Simulation summary

With r2SCAN, we obtain for BiIr2SbSe2 (space group P21) a net magnetic moment μ of 0.00 Bohr magnetons per atom.